DFT results

crystal, space group, method, remark, "energy of mixing ΔE_mix (reference states: ScPtSn and ScPdSn, both in space group P6̄2m) [meV atom⁻¹]"
Sc₃PdPt₂Sn₃, No. 189, PET-OMAD-S (machine-learned potential), doubtful: the cell and its end members may not have kept one structure, -14.65